DFT results

L12 FePd3 (Pm-3m)
functional: DFT (PBEsol)
density of states within about 0.2 eV of the Fermi level: 0.851 states/eV per atom
mean Fermi velocity: 2.780 10⁵ m/s
spin polarisation near the Fermi level: -50.97 %
largest spin moment on one atom: 3.332 μB
lab value: ordered moment 2.73 μB (Cu3Au type, for Fe, 300 K, neutron diffraction and magnetization)

cubic BeFe2Si (Fm-3m), lattice fixed to that of CoFe2Si
functional: DFT (PBEsol)
density of states within about 0.2 eV of the Fermi level: 0.981 states/eV per atom
mean Fermi velocity: 3.224 10⁵ m/s
spin polarisation near the Fermi level: -61.55 %
largest spin moment on one atom: 0.645 μB

orthorhombic TiTa2Mo (Immm)
functional: DFT-LDA
density of states within about 0.2 eV of the Fermi level: 1.159 states/eV per atom
mean Fermi velocity: 3.904 10⁵ m/s

Ca4CuO5 (I4/m), on the lattice of Ca4AgO5
functional: DFT (r2SCAN)
density of states within about 0.2 eV of the Fermi level: 0.326 states/eV per atom
spin polarisation near the Fermi level: -99.99 %
largest spin moment on one atom: 0.567 μB

tetragonal Zr2RuGe2 (P4/mbm)
functional: DFT (PBEsol)
density of states within about 0.2 eV of the Fermi level: 0.342 states/eV per atom
shear modulus (Hill average): 82.32 GPa
Young's modulus (Hill average): 212.6 GPa
elastic constant C11: 247.0 GPa
elastic constant C12: 169.6 GPa
elastic constant C13: 114.6 GPa

orthorhombic Ag3Cu3Ga2 (Pmmm), lattice fixed to that of Pd3Cu3Ga2
functional: r2SCAN+SOC
density of states within about 0.2 eV of the Fermi level: 0.259 states/eV per atom

cubic TiNi2 (Fd-3m)
functional: DFT (PBEsol)
density of states within about 0.2 eV of the Fermi level: 1.345 states/eV per atom
shear modulus (Hill average): 97.11 GPa
Young's modulus (Hill average): 251.1 GPa
elastic constant C11: 307.0 GPa
elastic constant C12: 149.9 GPa
elastic constant C44: 111.9 GPa

monoclinic Hf2Ti4NiSb (Pm)
functional: hybrid DFT (HSE06)
density of states within about 0.2 eV of the Fermi level: 0.637 states/eV per atom

hexagonal MgYCu2 (P63/mmc), 10 GPa
functional: hybrid DFT (HSE06)
density of states within about 0.2 eV of the Fermi level: 0.539 states/eV per atom

orthorhombic MgRuCuZn (Pmmm), +3.6% equibiaxial strain in (001)
functional: LAK
density of states within about 0.2 eV of the Fermi level: 0.455 states/eV per atom
mean Fermi velocity: 4.174 10⁵ m/s

orthorhombic In2GaAs3 (Immm)
functional: DFT (r2SCAN)
density of states within about 0.2 eV of the Fermi level: 0.544 states/eV per atom

rhombohedral V4WC4P (R-3m)
functional: hybrid DFT (HSE06)
density of states within about 0.2 eV of the Fermi level: 0.527 states/eV per atom